DFT results

GaAg2Ca(11-20) slab in R-3m, No. 166, 11.3 Å thick layer by DFT (LDA) -> near-Fermi-level density of states (DOS, window half-width ≈ 0.2 eV) 0.572 states/eV per atom
Zn9Mg2Ca(1 0 0) slab in C2/m, No. 12, 12.7 Å thick layer by HSEsol -> near-Fermi-level density of states (DOS, window half-width ≈ 0.2 eV) 0.263 states/eV per atom
Nb2ZrN(1 0 0) slab in P4/nmm, No. 129, 4.9 Å thick layer by MS0 -> near-Fermi-level density of states (DOS, window half-width ≈ 0.2 eV) 0.707 states/eV per atom
Mn4HfP2(1 0 0) slab in P42/mnm, No. 136, 10.1 Å thick layer by DFT-PBEsol (remark: doubtful) -> near-Fermi-level density of states (DOS, window half-width ≈ 0.2 eV) 0.871 states/eV per atom, spin polarization near the Fermi level -12.73 %, maximum site-projected spin moment 3.114 μ_B
NiPS(1 0 0) slab in P21/c, No. 14, 11.0 Å thick layer by HISS -> near-Fermi-level density of states (DOS, window half-width ≈ 0.2 eV) 0.434 states/eV per atom
potassium hexachlorotechnetate(IV) (K2TcCl6), (111) film, thickness ≈ 11 Å, Ag substituted for the outermost K by DFT-PBEsol -> near-Fermi-level density of states (DOS, window half-width ≈ 0.2 eV) 1.180 states/eV per atom
SnGa5Ti4(1 1 0) slab in P4/m, No. 83, 13.4 Å thick layer by DFT (r2SCAN) -> near-Fermi-level density of states (DOS, window half-width ≈ 0.2 eV) 0.719 states/eV per atom
Sn4Cu2Ag(10-11) slab in R-3m, No. 166, 7.4 Å thick layer by SOGGA -> near-Fermi-level density of states (DOS, window half-width ≈ 0.2 eV) 0.408 states/eV per atom
Al2Ni3PdHf2(11-20) slab in P3m1, No. 156, 10.2 Å thick layer by DFT (r2SCAN) -> near-Fermi-level density of states (DOS, window half-width ≈ 0.2 eV) 0.622 states/eV per atom
Al4Sc5La in P4/mmm, No. 123 by DFT-PBEsol -> near-Fermi-level density of states (DOS, window half-width ≈ 0.2 eV) 0.589 states/eV per atom, Hill-averaged shear modulus GH 40.64 GPa, Young's modulus (Voigt–Reuss–Hill average) 100.7 GPa, c11 94.49 GPa, c12 45.04 GPa, c13 54.94 GPa
V8Ir in I4/mmm by HSEsol -> near-Fermi-level density of states (DOS, window half-width ≈ 0.2 eV) 0.858 states/eV per atom
AuPt5(1 1 0) slab in P4/mmm, No. 123, 9.9 Å thick layer by r2SCAN+SOC (remark: doubtful) -> near-Fermi-level density of states (DOS, window half-width ≈ 0.2 eV) 1.286 states/eV per atom
GaAg8(1 1 0) slab in I4/mmm, No. 139, 12.1 Å thick layer by r2SCAN+SOC -> near-Fermi-level density of states (DOS, window half-width ≈ 0.2 eV) 0.305 states/eV per atom
GaNiZr4 in I422, No. 97 by optB88-vdW -> near-Fermi-level density of states (DOS, window half-width ≈ 0.2 eV) 1.134 states/eV per atom
VW2CN2 in P-6m2, (11-20) surface, 4.3 Å film by optB88-vdW -> near-Fermi-level density of states (DOS, window half-width ≈ 0.2 eV) 0.837 states/eV per atom
AgAu3Sc2, (110) film, roughly 12 angstroms thick by hybrid DFT (HSE06) -> near-Fermi-level density of states (DOS, window half-width ≈ 0.2 eV) 0.449 states/eV per atom
MoW4Nb in P3m1, No. 156 by r2SCAN+SOC -> near-Fermi-level density of states (DOS, window half-width ≈ 0.2 eV) 0.353 states/eV per atom
MoTi3C4 in R-3m, No. 166 by DFT (r2SCAN) -> near-Fermi-level density of states (DOS, window half-width ≈ 0.2 eV) 0.261 states/eV per atom
NiAg2Al4 in I4mm, (100) surface, 5.7 Å film by DFT (r2SCAN) (remark: doubtful: the cells may differ in a second way, such as a distortion that only some of them made, so their differences needn't come from the stated change) -> near-Fermi-level density of states (DOS, window half-width ≈ 0.2 eV) 0.336 states/eV per atom
LaYS2 in R-3m, (11-20) surface, 3.9 Å film by r2SCAN+SOC (remark: doubtful) -> near-Fermi-level density of states (DOS, window half-width ≈ 0.2 eV) 0.967 states/eV per atom
AlCuAgTi in P4mm, No. 99 by DFT (r2SCAN) -> near-Fermi-level density of states (DOS, window half-width ≈ 0.2 eV) 0.617 states/eV per atom, avg. Fermi velocity vF 3.970 10⁵ m/s
Y3Ni2Si2 in Immm, (010) surface, 6.1 Å film by hybrid DFT (HSE06) -> near-Fermi-level density of states (DOS, window half-width ≈ 0.2 eV) 0.728 states/eV per atom
Rh2CsAs2(1 0 1) slab in I4/mmm, No. 139, 11.5 Å thick layer by DFT (LDA) -> near-Fermi-level density of states (DOS, window half-width ≈ 0.2 eV) 0.486 states/eV per atom
CuV4Te8(0 0 1) slab in F-43m, No. 216, 5.4 Å thick layer by DFT (r2SCAN) -> near-Fermi-level density of states (DOS, window half-width ≈ 0.2 eV) 0.526 states/eV per atom, spin polarization near the Fermi level 23.55 %, maximum site-projected spin moment 1.866 μ_B
ZnRh2Y2 in Immm, No. 71 by optB88-vdW -> near-Fermi-level density of states (DOS, window half-width ≈ 0.2 eV) 0.531 states/eV per atom
AlAu2, (110) film, roughly 8 angstroms thick by DFT-PBEsol -> near-Fermi-level density of states (DOS, window half-width ≈ 0.2 eV) 0.346 states/eV per atom
NiPtCo2Fe2(10-10) slab in P-3m1, No. 164, 14.0 Å thick layer by hybrid DFT (HSE06) (remark: doubtful: the cells may be in different spin or electronic states, so their differences needn't come from the stated change) -> near-Fermi-level density of states (DOS, window half-width ≈ 0.2 eV) 0.185 states/eV per atom, spin polarization near the Fermi level 41.73 %
AgZrHfMg(1 1 0) slab in P4mm, No. 99, 4.5 Å thick layer by DFT (LDA) -> near-Fermi-level density of states (DOS, window half-width ≈ 0.2 eV) 0.800 states/eV per atom
ScTe in P4/nmm, (110) surface, 11.3 Å film by DFT-PBEsol -> near-Fermi-level density of states (DOS, window half-width ≈ 0.2 eV) 0.747 states/eV per atom
AuSn4Sb2 in C2/m, (110) surface, 7.9 Å film by DFT (r2SCAN) -> near-Fermi-level density of states (DOS, window half-width ≈ 0.2 eV) 0.326 states/eV per atom
Ti3TaIn2C2 in P3m1, (11-20) surface, 6.2 Å film by DFT (r2SCAN) -> near-Fermi-level density of states (DOS, window half-width ≈ 0.2 eV) 0.615 states/eV per atom
Ti6CO2(0 0 1) slab in Pnnm, No. 58, 13.3 Å thick layer by DFT-PBEsol -> near-Fermi-level density of states (DOS, window half-width ≈ 0.2 eV) 0.776 states/eV per atom